formula & symmetry & theory & result \\
\hline
MgRhSi$_{3}$ & Imm2, no. 44 & DFT-r2SCAN & shear modulus 39.9 GPa; Young's modulus 107 GPa; Poisson ratio 0.34; density 4.47 g/cm³; hydrostatic bulk modulus 108 GPa; universal anisotropy index 1.1 \\
CoPt$_{5}$ & Amm2, no. 38 & DFT-r2SCAN & calculated band gap 0.00 eV \\
LaAgSe$_{2}$ & Pm, no. 6 & r2SCAN+rVV10 & electron density of states mass 0.46 m_e; effective density of conduction states at 300 K 7.8e+18 per cm³; distance to the next conduction band 1.78 eV; hole mass 0.59 m_e; hole density of states mass 1.1 m_e; effective density of valence states at 300 K 2.9e+19 per cm³ \\
SrPd3Tl2 & P6/mmm & DFT-r2SCAN & quadrupole coupling size (Pd) 72.1 MHz; highest NQR line (Pd) 21.3 MHz; field gradient Vzz (Tl) -31.5 ×10²¹ V/m²; field gradient's asymmetry (Tl) 0.00 \\
KMnPuCl$_{6}$ & P-31c, no. 163 & r2SCAN+U & volume 30.7 Å³/atom \\
C$_{6}$H$_{6}$N$_{4}$NiS$_{2}$ & P2$_{1}$2$_{1}$2$_{1}$, no. 19 & r2SCAN+rVV10 & electron mass (along c) 24 m_e; electron mass (along a) 35 m_e \\
NbMnSi & Pnma & DFT-r2SCAN & bulk modulus 185 GPa \\
orthorhombic Cu2 Ga1 O7 Sm1 Sr2 & Ima2, no. 46 & DFT-r2SCAN & distance to the next valence band of its spin 0.00 eV \\
Sr$_{3}$As$_{4}$ & Fdd2, no. 43 & r2SCAN+rVV10 & mean electron effective mass 0.49 m_e \\
Ba$_{2}$ReH$_{7}$ & Fmm2, no. 42 & DFT-r2SCAN & formation energy -0.51 eV/atom \\
Cs2KMnCl6 & I4/mmm & DFT-HSE06 & sizes of the largest moments within atomic spheres (Mn) 3.72 μB \\
ThTiSi$_{3}$ & P6$_{3}$/mmc, no. 194 & DFT-r2SCAN & interband ε2 (0.5 eV) 53; interband ε2 (0.75 eV) 29; interband ε2 (1 eV) 16; interband ε2 (1.25 eV) 22; interband ε2 (1.5 eV) 23; interband ε2 (2 eV) 23 \\